DFT results

1. tetragonal ordered In0.2Al0.8P0.4As0.6 (I-4m2, #119): DFT-PBEsol (remark: without LO-TO splitting) highest phonon wavenumber at q = 0 (without LO–TO splitting) 433 cm-1
2. rhombohedral AuAlSe2 (R-3m, #166): vdW-DF2 (remark: without LO-TO splitting) highest phonon wavenumber at q = 0 (without LO–TO splitting) 322 cm-1
3. triclinic AlCo2Cu4 (P1, #1): MACE-MPA-0 (machine-learned potential) (remark: without LO-TO splitting) highest phonon wavenumber at q = 0 (without LO–TO splitting) 289 cm-1
4. tetrataenite (NiFe): DFT (LDA) (remark: without LO-TO splitting) highest phonon wavenumber at q = 0 (without LO–TO splitting) 300 cm-1
5. tetragonal Pu2SOCl2 (P-4m2, #115): SevenNet-l3i5 (machine-learned potential) (remark: without LO-TO splitting) highest phonon wavenumber at q = 0 (without LO–TO splitting) 307 cm-1
6. tetragonal U2Fe2Ga (P4/mbm, #127): PET-OMat-S (machine-learned potential) (remark: without LO-TO splitting) highest phonon wavenumber at q = 0 (without LO–TO splitting) 196 cm-1
7. orthorhombic MnSnPAs (I2_12_12_1, #24): PET-OMat-S (machine-learned potential) (remark: not the ground state; doubtful: it relaxed to a cell whose proportions differ from the given one's by over 8%; without LO-TO splitting) highest phonon wavenumber at q = 0 (without LO–TO splitting) 297 cm-1
8. rhombohedral RbSbTe2 (R3m, #160): PET-OMat-S (machine-learned potential) (remark: without LO-TO splitting) highest phonon wavenumber at q = 0 (without LO–TO splitting) 147 cm-1